Calculations on alpha-KHF2 (space group I4/mcm) with LDA (remark: doubtful: it includes the strain energy of another functional's geometry) yield a formation energy of -2.50 eV atom⁻¹. As measured, it has a formation enthalpy of -221.72 kcal/mol (α, 298 K).
Calculations on Ga2InAs2Sb (space group I-4m2) with PBE yield a formation energy of -0.24 eV atom⁻¹.
Calculations on LaCu2 (space group P6/mmm) with PBE yield a formation energy of -0.22 eV atom⁻¹.
Calculations on HfTaN2 (space group P-6m2) with PET-OMAD-S (machine-learned potential) yield a formation energy of -1.61 eV atom⁻¹.
Calculations on BaCu2Se2 (space group I4/mmm) with PW91 yield a formation energy of -0.91 eV atom⁻¹.
With LDA, we obtain for LiBaSb (space group P63/mmc) a formation energy of -0.99 eV atom⁻¹.
Calculations on TaMoCN (space group P3m1) with AM05 yield a formation energy of -0.51 eV atom⁻¹.
With PBE, we obtain for MgZnF4 (space group I41md) a formation energy of -2.90 eV atom⁻¹.
With PET-OMat-S (machine-learned potential), we obtain for TaTiC (space group R3m) a formation energy of -0.61 eV atom⁻¹.
Calculations on Sc2InN3 (space group I4/mmm) with PBEsol yield a formation energy of -1.32 eV atom⁻¹.
Calculations on RuCoSi (space group F-43m) with vdW-DF-cx yield a formation energy of -0.01 eV atom⁻¹.
Calculations on Ru2GeSi (space group P4/mmm) with r²SCAN yield a formation energy of -0.42 eV atom⁻¹.
With LDA, we obtain for Ba3CdO4 (space group Pm-3m) a formation energy of -2.30 eV atom⁻¹.
Calculations on Hf2WCN2 (space group P3m1) with r²SCAN yield a formation energy of -0.94 eV atom⁻¹.
With PBEsol, we obtain for Ru3OsAl8 (space group Immm) a formation energy of -0.64 eV atom⁻¹.
With PBEsol, we obtain for Nb6SnPb (space group Pm-3) a formation energy of -0.08 eV atom⁻¹.
Calculations on TiAl (space group P-3m1) with r²SCAN yield a formation energy of -0.16 eV atom⁻¹. Experiment gives TiAl (P4/mmm) a formation enthalpy of -75 kJ/mol.
With PET-MAD-S 1.6 (machine-learned potential), we obtain for GeSiC2 (space group P-4m2) a formation energy of 0.00 eV atom⁻¹.
Calculations on In4Sb3N (space group P-43m) with PBEsol yield a formation energy of 0.13 eV atom⁻¹.
With PBEsol, we obtain for WNb2CN2 (space group P-6m2) a formation energy of -0.75 eV atom⁻¹.
With PBEsol, we obtain for YC6 (space group Pm-3m) a formation energy of 2.01 eV atom⁻¹.
Calculations on Hf2TaC2N (space group P-3m1) with SevenNet-l3i5 (machine-learned potential) yield a formation energy of -1.22 eV atom⁻¹.
With PET-MAD-S 1.6 (machine-learned potential), we obtain for CaScSiH (space group P-6m2) a formation energy of -0.51 eV atom⁻¹.
With r²SCAN, we obtain for TiMoAl2 (space group I4/mmm) a formation energy of -0.37 eV atom⁻¹.
Calculations on PdPtGe (space group I-4m2) with PBE yield a formation energy of -0.38 eV atom⁻¹.
With r²SCAN, we obtain for HfWNbC3 (space group P3m1) a formation energy of -0.58 eV atom⁻¹.
With SevenNet-0 (machine-learned potential), we obtain for NbAgCuAl (space group P4mm) (remark: doubtful: it relaxed to a cell whose proportions differ from the given one's by over 8%) a formation energy of -0.12 eV atom⁻¹.
Calculations on InBN2 (space group P-4m2) with PBEsol yield a formation energy of -0.12 eV atom⁻¹.
Calculations on niobium gallium carbide MAX phase (space group P63/mmc) with WC (remark: doubtful: it includes the strain energy of another functional's geometry) yield a formation energy of -0.61 eV atom⁻¹.
With optB88-vdW, we obtain for CdZn2SSe2 (space group I-4m2) a formation energy of -0.76 eV atom⁻¹.
With MS2, we obtain for InGaAlSb3 (space group Imm2) (remark: doubtful: it includes the strain energy of another functional's geometry) a formation energy of -0.13 eV atom⁻¹.
With LDA, we obtain for rosiaite (lead metaantimonate) a formation energy of -1.65 eV atom⁻¹.